Relaxed structures from a DFT study of these cases:
- As on Ga's site with added H near the interface of Al2O3 on cation-terminated In0.5Ga0.5As(001)
- As on Ga's site near the interface of Al2O3 on cation-terminated In0.5Ga0.5As(001)

They can include metastable forms and reference structures, such as a clean host or a free molecule. Learned potentials proposed many of the starting structures, and made any amorphous part.

A periodic cell (Al58As49Ga27H3In28O98, net moment 1 μB), relaxed in HSE06:
263
Lattice="11.849 0 0 0 11.7451 0 0.4268 0.5867 31.418" pbc="T T T"
In 6.519 5.635 0.023
In 0.5 0.103 0.069
Ga 9.092 3.132 0.076
O 7.874 10.583 0.124
Ga 2.671 3.303 0.232
In 11.425 6.61 0.272
In 6.149 0.054 0.458
Ga 2.932 9.166 0.844
Ga 8.974 9.269 0.838
As 4.405 4.73 1.516
As 7.659 1.81 1.652
As 10.27 4.705 1.652
As 1.697 1.669 1.829
As 1.555 7.472 1.819
As 7.541 7.461 1.751
As 10.567 10.77 1.869
As 4.447 10.623 2.009
In 0.065 3.223 3.115
In 5.947 3.268 3.077
Ga 9.045 0.37 3.206
Ga 3.122 6.085 3.174
Ga 8.906 6.073 3.24
In 6.021 8.963 3.287
In 0.102 9.118 3.311
Ga 3.03 0.349 3.393
As 1.707 4.64 4.621
As 7.661 10.549 4.61
As 4.488 1.803 4.715
As 10.334 1.838 4.704
As 7.538 4.632 4.69
As 4.356 7.59 4.723
As 10.324 7.576 4.67
As 1.702 10.55 4.789
In 6.072 0.254 6.117
Ga 3.06 3.228 6.149
In 0.123 6.13 6.106
Ga 8.984 9.087 6.118
In 11.91 0.316 6.156
Ga 8.946 3.228 6.175
In 5.997 6.141 6.163
Ga 3.051 9.082 6.22
As 7.608 1.738 7.641
As 1.687 1.766 7.616
As 4.407 4.681 7.638
As 10.355 4.688 7.599
As 1.669 7.602 7.637
As 7.598 7.648 7.596
As 4.465 10.56 7.613
As 10.333 10.555 7.609
Ga 3.081 0.291 9.044
Ga 8.993 6.181 9.029
Ga 8.981 0.27 9.091
In 6.015 3.223 9.101
In 11.929 3.219 9.096
Ga 3.047 6.146 9.093
In 6.014 9.085 9.113
In 11.917 9.086 9.085
As 7.616 4.756 10.514
As 1.715 10.553 10.492
As 10.346 1.732 10.57
As 4.413 1.753 10.551
As 1.66 4.714 10.56
As 4.429 7.584 10.57
As 10.348 7.589 10.556
As 7.619 10.547 10.575
In 6.01 0.276 12.014
In 12.009 0.266 11.991
Ga 3.034 3.241 11.988
Ga 8.985 3.298 11.96
Ga 8.937 9.008 12.012
Ga 3.021 9.055 11.971
In 6.055 6.173 12.083
In 11.94 6.159 12.084
As 7.51 1.946 13.398
As 10.466 10.38 13.377
As 4.396 10.505 13.392
As 1.643 1.844 13.473
As 4.418 4.675 13.475
As 10.355 4.668 13.548
As 1.67 7.656 13.548
As 7.622 7.629 13.611
H 10.349 1.522 13.666
As 9.382 0.659 14.527
Ga 3.068 0.311 14.737
Ga 3.079 6.154 14.925
In 6.028 9.24 14.995
In 5.902 3.227 15.063
In 11.977 3.301 15.113
Ga 9.011 6.096 15.063
In 11.824 8.956 15.116
As 1.606 10.715 16.202
As 7.53 10.917 16.277
As 4.482 1.465 16.351
As 4.511 7.599 16.377
As 7.621 4.567 16.526
As 1.805 4.76 16.509
As 10.438 1.703 16.575
As 10.345 7.46 16.707
Ga 2.9 9.069 17.423
Ga 8.699 9.184 17.481
Ga 3.079 2.926 17.642
In 6.403 6.468 17.81
In 0.482 0.472 18.044
Ga 8.809 2.86 18.038
O 1.524 8.018 18.16
In 0.479 6.213 18.308
In 6.115 12.061 18.273
O 7.381 8.17 18.4
O 1.63 2.14 18.594
O 7.843 1.516 18.945
O 4.35 3.337 18.954
H 9.629 3.741 19.024
O 2.817 10.038 19.098
O 8.746 10.171 19.146
O 3.396 6.026 19.522
O 4.386 0.691 19.598
Al 1.37 8.989 19.604
O 5.726 10.21 19.727
O 0.736 4.638 19.76
Al 4.598 4.839 19.803
O 6.087 5.832 19.795
Al 7.232 9.287 19.779
O 11.527 9.354 19.855
O 11.66 11.779 19.942
Al 1.175 2.974 20.079
Al 10.203 10.646 20.136
Al 4.062 10.786 20.16
O 11.816 6.972 20.468
Al 4.414 2.244 20.574
Al 8.039 1.482 20.761
O 11.495 2.51 20.827
O 6.303 2.213 20.918
Al 3.128 6.816 21.004
O 2.3 8.325 20.953
O 9.602 0.495 21.123
O 2.628 2.939 21.09
Al 0.486 5.524 21.247
O 7.233 8.195 21.207
Al 11.036 8.35 21.344
O 4.782 4.026 21.385
Al 6.228 6.708 21.365
O 9.62 9.541 21.419
O 8.6 3.102 21.508
Al 11.451 0.851 21.631
O 3.212 10.628 21.805
Al 10.327 3.29 21.949
Al 6.739 3.69 21.922
O 7.38 11.938 21.933
O 2.149 5.664 21.991
O 4.583 6.929 21.99
O 4.338 1.197 22.171
O 10.991 4.915 22.234
O 1.277 0.932 22.387
Al 3.101 4.086 22.436
O 6.963 5.438 22.363
O 9.931 7.393 22.474
Al 8.528 8.55 22.5
O 0.372 9.048 22.528
Al 2.187 9.254 22.473
Al 6.018 1.097 22.615
Al 9.015 11.492 22.808
Al 2.902 12.117 22.817
O 10.901 11.438 23.02
O 11.04 2.325 23.257
O 6.558 2.697 23.368
Al 10.314 6.034 23.495
O 1.638 3.75 23.609
O 2.914 8.1 23.631
O 4.186 4.76 23.698
O 8.582 9.961 23.667
Al 1.067 2.065 23.788
Al 3.839 6.564 23.803
O 7.636 7.687 23.841
Al 11.839 10.222 23.814
O 8.88 1.157 23.958
Al 7.317 5.986 24.045
O 1.819 10.326 24.068
O 8.986 5.179 24.246
O 6.208 0.462 24.383
O 2.828 1.287 24.359
O 11.785 6.36 24.444
Al 7.374 1.771 24.599
Al 1.217 5.109 24.727
O 5.304 6.813 24.742
Al 10.341 1.687 24.913
Al 8.205 8.943 25.097
Al 2.429 8.975 25.092
O 12.12 1.463 25.236
Al 5.066 4.672 25.244
O 6.828 4.793 25.248
O 11.055 9.558 25.238
O 2.66 5.942 25.252
O 6.384 9.552 25.402
O 9.507 7.569 25.554
Al 8.564 4.146 25.72
Al 11.431 7.771 25.705
O 10.266 3.365 25.796
Al 3.725 1.476 25.882
Al 5.424 8.164 25.896
Al 6.114 11.234 25.864
O 4.646 3.045 25.967
O 7.868 2.522 26.055
O 1.275 8.313 26.211
O 3.754 8.763 26.21
O 9.782 0.507 26.29
O 1.061 4.312 26.31
O 4.614 11.827 26.546
O 8.625 9.705 26.687
Al 10.317 10.511 26.694
Al 0.771 1.056 26.838
O 4.553 5.371 26.907
Al 2.644 5.113 27.016
O 2.424 1.494 27.121
Al 11.451 3.67 27.095
O 11.165 6.572 27.055
Al 9.402 6.659 27.056
O 6.595 7.479 27.086
O 12.127 11.184 27.059
O 6.982 12.06 27.217
O 8.738 5.057 27.257
Al 8.49 1.298 27.379
Al 2.63 8.1 27.59
Al 4.873 3.678 27.733
O 11.584 2.073 27.875
O 1.947 6.46 27.982
Al 7.659 8.847 28.027
Al 5.618 6.342 28.127
O 3.123 3.819 28.206
O 10.853 9.461 28.207
Al 12.138 6.211 28.447
O 4.191 7.572 28.401
O 6.093 9.711 28.446
Al 5.443 12.133 28.354
O 4.935 2.111 28.472
O 8.773 2.687 28.531
O 6.275 4.631 28.477
O 8.888 7.475 28.465
Al 0.399 10.415 28.607
Al 8.014 4.237 28.721
O 11.777 4.5 28.687
O 1.993 9.535 28.678
Al 3.105 1.964 28.753
O 9.264 12.08 28.843
O 3.742 11.913 29.139
Al 10.624 1.383 29.238
Al 5.22 8.569 29.422
Al 10.017 8.484 29.451
O 8.473 9.521 29.501
O 11.469 7.194 29.678
Al 3.057 10.483 29.75
O 11.796 11.761 29.722
O 6.193 7.114 29.754
Al 8.088 11.171 29.778
O 6.535 12.041 29.836
O 1.741 2.13 29.915
Al 0.656 3.532 30.017
O 8.32 4.759 30.44
O 10.903 2.676 30.557
O 4.202 9.384 30.574
H 4.147 3.245 30.683
O 1.502 4.638 31.069
O 10.454 8.793 31.179
O 2.172 10.784 31.236

A periodic cell (Al58As49Ga27H3In28O98, charge -1), relaxed in HSE06:
263
Lattice="11.849 0 0 0 11.7451 0 0.4268 0.5867 31.418" pbc="T T T"
In 6.52 5.64 0.026
In 0.508 0.1 0.081
Ga 9.09 3.13 0.07
O 7.872 10.584 0.126
Ga 2.678 3.303 0.235
In 11.422 6.611 0.273
In 6.146 0.055 0.459
Ga 2.936 9.166 0.848
Ga 8.973 9.268 0.839
As 4.406 4.732 1.509
As 7.656 1.813 1.643
As 10.268 4.702 1.645
As 1.7 1.673 1.832
As 1.555 7.471 1.813
As 7.54 7.463 1.751
As 10.568 10.767 1.864
As 4.447 10.625 2.01
In 0.062 3.224 3.117
In 5.946 3.271 3.076
Ga 9.045 0.371 3.195
Ga 3.12 6.084 3.169
Ga 8.907 6.073 3.24
In 6.023 8.966 3.292
In 0.104 9.117 3.312
Ga 3.03 0.35 3.398
As 1.707 4.643 4.612
As 7.666 10.556 4.597
As 4.489 1.806 4.711
As 10.329 1.833 4.691
As 7.536 4.633 4.684
As 4.353 7.588 4.713
As 10.326 7.574 4.664
As 1.701 10.55 4.786
In 6.077 0.257 6.116
Ga 3.057 3.231 6.147
In 0.126 6.131 6.107
Ga 8.986 9.094 6.112
In 11.904 0.316 6.156
Ga 8.942 3.222 6.167
In 5.992 6.142 6.163
Ga 3.052 9.079 6.218
As 7.605 1.741 7.639
As 1.678 1.771 7.6
As 4.405 4.682 7.633
As 10.356 4.675 7.577
As 1.669 7.605 7.632
As 7.594 7.66 7.574
As 4.471 10.557 7.596
As 10.333 10.553 7.607
Ga 3.078 0.29 9.021
Ga 8.991 6.178 8.991
Ga 8.979 0.271 9.096
In 6.01 3.226 9.111
In 11.921 3.213 9.1
Ga 3.045 6.147 9.095
In 6.02 9.093 9.114
In 11.919 9.087 9.097
As 4.393 1.747 10.529
As 7.618 4.779 10.484
As 10.344 7.559 10.519
As 1.726 10.565 10.474
As 10.341 1.73 10.572
As 1.653 4.713 10.553
As 4.433 7.589 10.559
As 7.622 10.549 10.576
Ga 8.957 3.306 11.948
In 11.998 0.242 11.998
In 6.01 0.304 12.008
Ga 3.023 3.233 11.986
Ga 8.972 8.995 11.989
Ga 3.022 9.062 11.965
In 6.059 6.177 12.079
In 11.932 6.16 12.086
As 10.483 10.34 13.333
As 7.486 1.977 13.359
As 4.4 10.515 13.382
As 1.627 1.841 13.472
As 4.408 4.683 13.457
As 10.348 4.662 13.542
As 1.677 7.653 13.537
As 7.625 7.644 13.598
H 10.331 1.499 13.692
As 9.339 0.626 14.534
Ga 3.06 0.31 14.737
Ga 3.078 6.153 14.908
In 5.907 3.232 15.019
In 6.02 9.243 15.001
In 11.946 3.279 15.136
Ga 9.002 6.098 15.051
In 11.82 8.967 15.077
As 1.589 10.722 16.204
As 4.492 1.479 16.331
As 7.497 10.907 16.321
As 4.5 7.596 16.37
As 7.618 4.565 16.51
As 1.81 4.751 16.489
As 10.433 1.722 16.629
As 10.346 7.468 16.688
Ga 2.888 9.073 17.413
Ga 8.684 9.171 17.488
Ga 3.089 2.926 17.633
In 6.398 6.46 17.794
In 0.454 0.513 18.035
Ga 8.832 2.892 18.069
O 1.527 8.006 18.165
In 0.476 6.202 18.274
In 6.108 12.065 18.27
O 7.383 8.142 18.421
O 1.667 2.133 18.613
O 7.85 1.526 18.954
O 4.357 3.328 18.962
H 9.504 3.846 19.104
O 2.81 10.031 19.101
O 8.742 10.151 19.165
O 3.404 6.017 19.528
O 4.396 0.677 19.613
Al 1.367 8.981 19.601
O 0.741 4.638 19.756
Al 4.607 4.832 19.802
O 6.092 5.825 19.795
Al 7.22 9.273 19.784
O 5.706 10.166 19.774
O 11.522 9.342 19.857
O 11.674 11.761 19.951
Al 1.186 2.976 20.077
Al 10.205 10.636 20.134
Al 4.059 10.769 20.163
O 11.82 6.973 20.479
Al 4.415 2.238 20.572
Al 8.044 1.479 20.758
O 11.506 2.504 20.833
O 6.305 2.207 20.929
Al 3.133 6.816 21.001
O 2.301 8.324 20.958
O 9.61 0.495 21.125
O 2.631 2.939 21.1
Al 0.493 5.524 21.239
O 7.245 8.185 21.22
Al 11.04 8.347 21.348
O 4.789 4.025 21.39
Al 6.233 6.703 21.36
O 9.633 9.551 21.443
O 8.602 3.095 21.525
Al 11.462 0.835 21.614
O 3.206 10.629 21.814
Al 10.333 3.284 21.947
Al 6.744 3.687 21.924
O 7.388 11.938 21.939
O 2.155 5.665 21.996
O 4.587 6.928 21.993
O 4.339 1.202 22.179
O 10.999 4.911 22.231
O 1.278 0.933 22.393
Al 3.108 4.086 22.436
O 6.968 5.436 22.366
O 9.932 7.391 22.481
Al 8.532 8.55 22.506
O 0.374 9.046 22.535
Al 2.187 9.254 22.474
Al 6.022 1.1 22.608
Al 9.024 11.487 22.803
Al 2.904 12.123 22.817
O 10.909 11.446 23.028
O 11.043 2.344 23.274
O 6.56 2.699 23.373
Al 10.323 6.025 23.487
O 1.645 3.75 23.614
O 2.916 8.101 23.634
O 4.188 4.762 23.701
O 8.583 9.962 23.676
Al 1.06 2.07 23.786
Al 3.842 6.565 23.794
Al 11.841 10.224 23.817
O 7.639 7.687 23.852
O 8.888 1.15 23.962
Al 7.33 5.984 24.043
O 1.817 10.323 24.08
O 8.995 5.178 24.251
O 6.211 0.463 24.384
O 2.829 1.285 24.364
O 11.785 6.358 24.448
Al 7.382 1.767 24.592
Al 1.219 5.108 24.727
O 5.298 6.812 24.748
Al 10.344 1.689 24.914
Al 8.206 8.944 25.101
Al 2.427 8.971 25.094
O 12.123 1.466 25.241
Al 5.069 4.683 25.245
O 11.057 9.559 25.241
O 6.832 4.8 25.252
O 2.66 5.943 25.256
O 6.383 9.554 25.407
O 9.508 7.575 25.564
Al 8.565 4.146 25.724
Al 11.429 7.769 25.707
O 10.265 3.364 25.81
Al 3.729 1.48 25.881
Al 5.423 8.165 25.895
Al 6.119 11.238 25.864
O 7.869 2.521 26.049
O 4.646 3.053 25.97
O 1.273 8.311 26.217
O 3.753 8.763 26.215
O 9.786 0.51 26.299
O 1.062 4.312 26.312
O 4.62 11.833 26.549
O 8.625 9.71 26.69
Al 10.318 10.513 26.692
Al 0.778 1.055 26.837
O 4.552 5.376 26.91
Al 2.645 5.114 27.014
O 2.43 1.495 27.123
Al 11.456 3.666 27.099
O 11.164 6.569 27.058
Al 9.402 6.661 27.061
O 6.592 7.484 27.089
O 12.133 11.183 27.06
O 6.988 12.06 27.221
O 8.731 5.063 27.26
Al 8.491 1.306 27.383
Al 2.631 8.098 27.592
Al 4.871 3.682 27.733
O 11.59 2.069 27.88
O 1.948 6.458 27.985
Al 7.658 8.852 28.028
Al 5.615 6.348 28.13
O 3.122 3.821 28.207
O 10.855 9.462 28.205
Al 12.138 6.209 28.449
O 4.19 7.573 28.408
O 6.091 9.714 28.447
Al 5.447 12.137 28.353
O 4.937 2.115 28.473
O 8.739 2.694 28.529
O 6.266 4.639 28.484
O 8.887 7.479 28.468
Al 0.406 10.407 28.604
Al 8.003 4.246 28.722
O 11.778 4.498 28.69
O 2 9.533 28.68
Al 3.108 1.966 28.756
O 9.272 12.092 28.854
O 3.746 11.914 29.141
Al 10.653 1.364 29.247
Al 10.017 8.487 29.45
Al 5.222 8.572 29.424
O 8.476 9.53 29.497
O 11.471 7.197 29.677
O 11.812 11.748 29.726
O 6.197 7.12 29.755
Al 3.062 10.484 29.753
Al 8.092 11.179 29.781
O 6.536 12.044 29.836
O 1.741 2.125 29.914
Al 0.659 3.529 30.019
O 8.32 4.768 30.439
O 10.907 2.67 30.553
O 4.207 9.387 30.577
H 4.144 3.233 30.682
O 1.508 4.636 31.067
O 10.452 8.794 31.177
O 2.178 10.784 31.238

A periodic cell (Al58As49Ga27H3In28O98, charge -1), relaxed in HSE06:
263
Lattice="11.849 0 0 0 11.7451 0 0.4268 0.5867 31.418" pbc="T T T"
In 6.5 5.654 0.034
In 0.51 0.087 0.115
Ga 9.065 3.133 0.079
O 7.861 10.57 0.143
Ga 2.674 3.306 0.255
In 11.4 6.607 0.282
In 6.132 0.037 0.49
Ga 2.926 9.143 0.848
Ga 8.957 9.255 0.865
As 4.395 4.724 1.513
As 10.249 4.692 1.647
As 7.645 1.801 1.651
As 1.69 1.669 1.841
As 1.541 7.454 1.812
As 7.521 7.451 1.762
As 10.554 10.752 1.88
As 4.425 10.6 2.019
In 5.926 3.25 3.085
In 11.881 3.201 3.128
Ga 9.022 0.348 3.219
Ga 8.883 6.05 3.248
Ga 3.093 6.06 3.183
In 5.997 8.94 3.307
In 0.087 9.091 3.324
Ga 3.004 0.324 3.405
As 1.68 4.612 4.617
As 7.635 10.523 4.61
As 4.464 1.776 4.706
As 10.311 1.808 4.706
As 7.515 4.609 4.688
As 10.302 7.544 4.66
As 4.332 7.558 4.722
As 1.679 10.526 4.791
In 6.021 0.211 6.127
In 0.085 6.09 6.113
Ga 8.959 9.05 6.122
In 11.878 0.279 6.176
Ga 3.026 3.186 6.15
Ga 8.91 3.189 6.18
In 5.971 6.109 6.178
Ga 3.026 9.05 6.226
As 1.658 1.728 7.617
As 7.57 1.685 7.616
As 4.375 4.635 7.619
As 10.325 4.638 7.59
As 1.638 7.567 7.614
As 7.574 7.615 7.593
As 4.413 10.526 7.629
As 10.3 10.507 7.602
Ga 8.959 6.123 9.031
Ga 3.007 0.237 9.093
Ga 8.926 0.212 9.093
In 5.965 3.152 9.086
In 11.883 3.156 9.111
Ga 3.008 6.101 9.068
In 11.89 9.036 9.086
In 6.006 9.076 9.121
As 10.28 1.678 10.54
As 1.625 4.673 10.533
As 7.591 4.656 10.472
As 4.391 7.549 10.509
As 10.335 7.518 10.529
As 1.595 10.535 10.542
As 4.383 1.688 10.554
As 7.598 10.506 10.594
Ga 2.984 9.014 11.918
Ga 2.973 3.172 11.956
Ga 8.867 3.156 11.993
In 5.998 6.079 11.979
Ga 9.043 9.007 12.021
In 6.096 0.369 12.072
In 11.913 6.098 12.091
In 11.723 11.855 12.088
As 1.487 1.775 13.35
As 4.389 10.482 13.28
As 4.371 4.628 13.43
As 7.652 7.465 13.449
As 10.338 4.559 13.509
As 1.664 7.62 13.519
As 7.775 1.678 13.575
As 10.081 10.509 13.611
Ga 2.877 11.943 14.548
In 6.046 9.069 14.739
In 6.123 3.239 14.792
Ga 3.077 6.12 14.897
In 11.761 9.04 14.911
Ga 9.004 6.005 14.991
In 11.841 3.089 15.116
As 7.653 10.935 15.753
As 4.402 1.524 15.926
As 1.55 10.705 16.189
As 4.524 7.594 16.335
As 10.275 1.436 16.444
As 1.774 4.647 16.406
As 7.659 4.533 16.547
As 10.353 7.453 16.569
As 5.51 11.356 17.028
Ga 8.551 9.097 17.129
Ga 2.923 9.121 17.363
Ga 3.105 2.871 17.561
In 6.442 6.492 17.759
In 0.376 0.609 17.969
Ga 9.176 2.908 18.006
O 1.578 7.964 18.129
In 0.481 6.183 18.161
O 7.382 8.295 18.374
O 1.709 2.151 18.613
In 5.994 1.44 18.717
O 4.532 3.232 18.846
H 8.386 11.35 18.775
O 8.121 1.615 19.04
H 9.746 3.953 19.018
O 2.782 10.037 19.078
O 8.654 10.49 19.154
O 3.436 5.883 19.512
Al 1.379 8.96 19.541
O 0.737 4.666 19.726
O 4.186 0.759 19.796
Al 4.684 4.749 19.756
O 6.13 5.799 19.772
Al 7.114 9.32 19.799
O 11.547 9.388 19.827
Al 1.172 3.009 20.045
O 5.601 10.08 20
O 11.717 11.825 19.971
Al 10.294 10.703 20.156
Al 4.008 10.778 20.158
O 11.794 7 20.436
Al 8.158 1.509 20.838
Al 4.243 2.203 20.823
O 6.319 2.17 20.824
O 11.522 2.545 20.86
Al 3.148 6.771 20.933
O 2.307 8.279 20.907
O 2.595 2.984 21.132
O 9.665 0.511 21.185
Al 0.466 5.56 21.196
O 7.268 8.15 21.169
Al 6.237 6.689 21.331
Al 11.04 8.359 21.3
O 9.587 9.512 21.29
O 4.802 3.954 21.371
Al 11.511 0.874 21.644
O 8.617 3.125 21.572
O 3.165 10.618 21.82
Al 6.741 3.67 21.907
Al 10.36 3.322 21.985
O 2.131 5.682 21.968
O 4.584 6.904 21.956
O 7.431 11.962 21.961
O 11.006 4.952 22.239
O 4.335 1.168 22.344
O 1.303 0.96 22.439
O 6.95 5.418 22.353
Al 2.19 9.217 22.414
Al 3.037 4.144 22.47
O 9.956 7.429 22.479
Al 8.536 8.545 22.455
O 0.379 9.056 22.509
Al 6.029 0.996 22.689
Al 9.063 11.511 22.843
Al 2.86 12.021 22.938
O 10.938 11.438 23.03
O 11.059 2.359 23.298
O 6.561 2.638 23.321
Al 10.324 6.067 23.5
O 1.639 3.775 23.647
O 2.918 8.109 23.611
O 8.626 9.951 23.626
O 4.189 4.778 23.676
Al 1.084 2.086 23.835
Al 3.856 6.585 23.766
O 7.648 7.692 23.815
Al 11.867 10.219 23.81
O 8.916 1.169 23.981
Al 7.318 5.991 24.025
O 1.851 10.358 24.057
O 8.994 5.198 24.244
O 2.8 1.276 24.439
O 6.269 12.181 24.427
O 11.791 6.386 24.458
Al 7.402 1.78 24.596
O 5.315 6.824 24.72
Al 1.214 5.14 24.753
Al 10.354 1.726 24.953
Al 8.228 8.947 25.069
Al 2.452 8.987 25.071
Al 5.055 4.699 25.24
O 6.821 4.79 25.218
O 2.675 5.957 25.247
O 11.076 9.575 25.237
O 12.124 1.506 25.281
O 6.406 9.558 25.388
O 9.519 7.585 25.543
Al 8.563 4.172 25.729
Al 11.444 7.792 25.712
O 10.27 3.401 25.828
Al 3.732 1.491 25.931
Al 5.442 8.172 25.881
Al 6.148 11.227 25.92
O 7.879 2.542 26.043
O 4.642 3.069 25.969
O 1.294 8.336 26.196
O 3.775 8.777 26.189
O 9.79 0.533 26.319
O 1.067 4.34 26.333
O 4.639 11.842 26.568
O 8.637 9.729 26.658
Al 10.331 10.534 26.692
Al 0.79 1.076 26.87
O 4.557 5.398 26.898
Al 2.654 5.137 27.027
Al 11.462 3.686 27.123
O 11.17 6.598 27.062
Al 9.406 6.686 27.053
O 6.606 7.49 27.071
O 12.143 11.2 27.06
O 2.438 1.513 27.168
O 8.714 5.1 27.253
O 7.006 12.079 27.253
Al 8.499 1.337 27.41
Al 2.646 8.123 27.58
Al 4.875 3.705 27.737
O 11.588 2.086 27.898
O 1.951 6.489 27.977
Al 7.667 8.88 28.01
Al 5.622 6.372 28.126
O 3.134 3.851 28.219
O 10.863 9.479 28.197
O 4.201 7.594 28.388
O 6.088 9.728 28.408
Al 5.456 12.161 28.382
O 4.943 2.137 28.471
O 8.702 2.735 28.521
O 6.258 4.668 28.484
Al 12.145 6.233 28.457
O 8.891 7.51 28.455
Al 0.422 10.414 28.601
Al 7.991 4.284 28.73
O 11.78 4.523 28.706
O 2.021 9.555 28.662
Al 3.117 1.997 28.798
O 9.283 12.139 28.888
O 3.758 11.942 29.171
Al 10.693 1.359 29.279
Al 10.017 8.511 29.449
Al 5.23 8.595 29.411
O 8.481 9.569 29.466
O 6.205 7.145 29.745
O 11.479 7.229 29.675
O 11.836 11.744 29.732
Al 3.07 10.502 29.76
Al 8.104 11.209 29.802
O 1.725 2.141 29.922
O 6.538 12.05 29.855
Al 0.65 3.547 30.046
O 8.309 4.79 30.444
O 10.901 2.681 30.561
O 4.216 9.398 30.567
H 4.112 3.208 30.683
O 1.51 4.654 31.079
O 10.425 8.792 31.18
O 2.17 10.77 31.238
